With LAK on r²SCAN geometries, we obtain for an H atom (neighbours Ga at 1.61 Å (which has 4 O), In at 2.03 Å (5 O); nearest O at 2.48 and 2.65 Å) at an O vacancy holding one H (charge +1; as H on metal; the missing O was bonded to 1 In and 2 Ga; nearest metals Ga at 1.5 Å, Ga at 2.0 Å, In at 2.5 Å, In at 3.2 Å and Ga at 3.6 Å) in amorphous InGaZnO4 cooled from the melt at 3 K/ps (remark: such values missed their lab check, which had only other elements; a learned potential made the glass; includes a lasting rearrangement of the glass) a quadrupole coupling C_Q of ²H of 0.095 MHz and a field-gradient asymmetry η of 0.09.